We ran DFT (r2SCAN) on an O atom (bonded to 2 In and 1 Ga; 2.71 Å from the defect) at an O vacancy (charge +2; the missing O was bonded to 2 In and 1 Zn; nearest metals In at 2.2 Å, Ga at 2.4 Å, Zn at 2.7 Å, Ga at 3.0 Å and In at 3.0 Å) in InGaZnO<sub>4</sub> in the amorphous state (remark: not checked against measurements; a learned potential made the glass; without the cell's charged background, about 0.2 eV higher per unit of positive charge; with the core hole its sign may differ) and found that its initial-state O 1s core-level binding energy shift relative to the O average in the defect-free film is 0.39 eV and its initial-state O 1s core-level binding energy shift relative to the same atom in the defect-free structure is 0.28 eV.
When the gas-phase reaction Rh(acac)(chd) → Rh(chd) + acac (acac: acetylacetonato, chd: 1,3-cyclohexadiene) is calculated with ωB97M-V//PBE0-D3(BJ) (remark: not checked against measurements; unsure, as CCSD(T) disagrees; a structure keeps a stray imaginary mode), the ΔH<sub>diss</sub>(298 K) of the bond is 429.6 kJ/mol, the reaction Gibbs energy, Δ<sub>r</sub>G, at T = 298 K and p = 1 bar is 362 kJ/mol, the reaction Gibbs energy, Δ<sub>r</sub>G, at T = 500 K and p = 1 bar is 315 kJ/mol and the reaction Gibbs energy, Δ<sub>r</sub>G, at T = 700 K and p = 1 bar is 268 kJ/mol.
We ran r2SCAN on r2SCAN+rVV10 geometries on an N atom (in H2MgN; bonded to 2 H and Mg) of the adsorbed product of the step O-Mg(C5H5)* + NH3 → O-Mg(NH2)* + CpH (earlier: MgCp2 binds at O-H and loses Cp as CpH) on α-cristobalite SiO<sub>2</sub>(101) slab with single (Q3) silanols at a coverage of 4.9 nm⁻² (coverage 0.61 per nm²) (remark: the product may have lower forms) and found that its ground-state Bader charge of N is -1.57 e, its q<sub>Bader</sub>(N) with the core hole (hole charge included) is -1.29 e and its screening electrons gained by the adsorbate with the core hole (Bader count, which overstates charge transfer) is 0.07.
We ran HSE06 (partly with r2SCAN force constants) + T-matrix and Boltzmann transport on a Cd<sub>Zn</sub> center in cubic zinc telluride (neutral) (remark: the same calculation in r2SCAN missed its lab check; a lower structure may have been missed; this charge state may not be the stable one) and found that its defect concentration at which κ<sub>latt</sub>(300 K) is 10% below its defect-free value is 4.7e+19 cm⁻³ and its defect concentration at which κ<sub>latt</sub>(300 K) is 50% below its defect-free value is 8e+20 cm⁻³.